Computed values

Tin-site arsenic (8-fold site) in orthorhombic Sr5Sn3 (Fmmm, No. 69) (sublattice concentration 1/12) was studied in r2SCAN, where its calculated E_LUMO − E_HOMO equals 0.000 eV. Within PBEsol, Sn substituting for Ti in Sc2TiInO (P4/mmm) (1 in 6) (remark: doubtful: two programs disagree under PBEsol) is found to have an electronic DOS in a window of about ±0.4 eV centered on the Fermi energy of 0.775 states/eV per atom and a maximum spin magnetic moment on a single atom of 0.751 μB. hexagonal HfTiAsP (P63mc, No. 186) was studied in HISS, where its electronic DOS in a window of about ±0.4 eV centered on the Fermi energy equals 0.233 states/eV per atom. Within r2SCAN, the (110) surface of Sc4TiIr5 (P4/mmm) (6.5 Å film) is found to have an E_vac − E_F of 4.30 eV.